Calculated properties

| Crystal | Space group | System | Theory | Calculated gap between the highest occupied and lowest unoccupied levels [eV] |
|---|---|---|---|---|
| In₄Al₂P₃Sb₃ | P3m1, #156 | Zn_Al (next to 4 Sb), on 1 of 6 sublattice sites | GGA-PBEsol | 0.000 |
| SnSi5Ge6 | Pm | Sb substituting for Ge (site 1 of 6), 1 in 12 | GGA-PBEsol | 0.000 |
| C | - | N substituting for C in a sheet, 12.5% N | HSEsol | 0.000 |
| SiGe | P-3m1 | under -1.2% of biaxial strain in the (0001) plane | GGA-PBE | 0.058 |